[r²SCAN] hexagonal Y₃RuIn₅ in P6̄2m, no. 189: wavelength (dip in reflectance) = 460 nm, reflectance (dip in reflectance) = 47 %
[r²SCAN] tetragonal Y₂VRu₅Si₂ in P4/mbm, no. 127: wavelength (dip in reflectance) = 430 nm, reflectance (dip in reflectance) = 51 %
[r²SCAN] Sc6IrSb2 in P-62m: wavelength (dip in reflectance) = 510 nm, reflectance (dip in reflectance) = 34 %
[r²SCAN] tetragonal Hf₃Ru₂Au in P4/mmm, no. 123: wavelength (dip in reflectance) = 430 nm, reflectance (dip in reflectance) = 39 %
[r²SCAN] LaPt2Ge3 in I4/mmm: wavelength (dip in reflectance) = 550 nm, reflectance (dip in reflectance) = 43 %
[r²SCAN] Sc4HfRu in P4/mmm: wavelength (dip in reflectance) = 400 nm, reflectance (dip in reflectance) = 42 %
[r²SCAN] monoclinic Cu₇Zn₃ in C2/m, no. 12: wavelength (dip in reflectance) = 440 nm, reflectance (dip in reflectance) = 42 %
[r²SCAN] orthorhombic SmNiGa in Pnma, no. 62: wavelength (dip in reflectance) = 400 nm, reflectance (dip in reflectance) = 44 %
[r²SCAN] hexagonal Ba₂Sr₂Zn₃Si₅ in P6̄m2, no. 187: wavelength (dip in reflectance) = 500 nm, reflectance (dip in reflectance) = 35 %
[r²SCAN] tetragonal ScMg in P4/nmm, no. 129: wavelength (dip in reflectance) = 450 nm, reflectance (dip in reflectance) = 54 %
[r2SCAN+rVV10] monoclinic PdSb₄ in P2₁/c, no. 14: wavelength (dip in reflectance) = 550 nm, reflectance (dip in reflectance) = 55 %
[r²SCAN] monoclinic Y₅BiS₄ in C2/m, no. 12: wavelength (dip in reflectance) = 510 nm, reflectance (dip in reflectance) = 21 %